Computed values

[ensemble Monte Carlo (on r²SCAN's valleys corrected by HSE06)] MgCd2Se3 (space group Imm2, no. 44): electron ⟨v⟩ over the first 50 nm travelled at F = 100 kV/cm = 2.89 10⁷ cm/s, electron vd (100 kV/cm) = 1.06 10⁷ cm/s
[ensemble Monte Carlo (on r²SCAN's valleys corrected by HSE06)] ordered Mg0.8Zn0.2Se (space group I-4, no. 82), bands: hse06, direction: fastest, kelvin: 300, field: 100, length: 50: electron ⟨v⟩ over the first 50 nm travelled at F = 100 kV/cm = 1.98 10⁷ cm/s, μe along the field (Monte Carlo) = 410 cm²/Vs